{"compound": "tetragonal Ag1 Ba8 Bi5", "space_group": "I-4", "system": "(1 0 0) slab, top layer half a layer of AgBi, then 2 Ba, from the bulk band edges", "method": "r²SCAN+rVV10", "E_vac − E_CBM [eV]": 2.57}
{"compound": "tetragonal Ge1 P4 Sn1 Zn2", "space_group": "I-4", "system": "(1 1 0) slab, top layer ZnSnP2, then P, from the bulk band edges", "method": "r2SCAN meta-GGA", "E_vac − E_CBM [eV]": 3.92}
{"compound": "tetragonal Ba3 O7 Ti2", "space_group": "I4/mmm", "system": "(1 0 0) slab, top layer Ba3 O7 Ti2, then Ba3 O7 Ti2, from the bulk band edges", "method": "HSE06 hybrid DFT", "E_vac − E_CBM [eV]": 1.89}
{"compound": "cubic La2 O4 Sr1", "space_group": "Fd-3m", "system": "(1 1 0) slab, top layer half a layer of La, then O, from the bulk band edges", "method": "r2SCAN meta-GGA", "E_vac − E_CBM [eV]": -0.08}
{"compound": "orthorhombic Ba6 F26 Mg7", "space_group": "Immm", "system": "(0 1 1) slab, top layer BaF2, then F, BaF2 and Mg, from the bulk band edges", "method": "r2SCAN meta-GGA", "E_vac − E_CBM [eV]": -0.64}
{"compound": "orthorhombic O11 Zr6", "space_group": "Pmm2", "system": "(1 0 0) slab, top layer Zr2O4 (out of Zr3O6), then Zr3O5, from the bulk band edges", "method": "r2SCAN meta-GGA", "E_vac − E_CBM [eV]": 2.30}
{"compound": "monoclinic K3HSe2O8 (tripotassium hydrogen diselenate)", "space_group": "C2/c", "system": "(0 0 1) slab, top layer half a layer of K, then K and 2 O, from the bulk band edges", "method": "HSE06 hybrid DFT", "E_vac − E_CBM [eV]": 0.98}
{"compound": "orthorhombic Ba2 In1 La1 Te5", "space_group": "Cmc2_1", "system": "(0 1 0) slab, top layer Te, then Te, from the bulk band edges", "method": "r²SCAN+rVV10", "E_vac − E_CBM [eV]": 4.80}